Within DFT (PBE), orthorhombic ordered AlAs$_{0.75}$Sb$_{0.25}$ (Pmm2, orthorhombic) is found to have an arithmetic mean of the Voigt and Reuss shear moduli of 37.44 GPa, a polycrystalline Young's modulus (Hill) of 93.28 GPa, a polycrystalline Poisson's ratio ν (Hill average) of 0.246, a theoretical Vickers hardness (H$_v$, empirical model) of 5.654 GPa and a polycrystalline P-wave velocity of 5.446 km s⁻¹.
rhombohedral KNbS$_3$ (R3m, rhombohedral) was studied in GW (G₀W₀@LDA), where its calculated bandgap equals 1.56 eV.
In the lab, KI (Fm-3m) at ambient pressure shows a band gap of 6.3 eV (direct). hexagonal potassium iodide (KI) (P6$_3$/mmc, hexagonal) (external pressure of 1 GPa) was studied in GW (G₀W₀@PBE), where its calculated direct gap E$_g$,dir equals 6.137 eV.
Within DFT (PBE), monoclinic ordered Hf$_{0.375}$Ti$_{0.625}$Si (Pm, monoclinic) (+1% biaxial strain parallel to (001)) is found to have a calculated bandgap of 0.00 eV.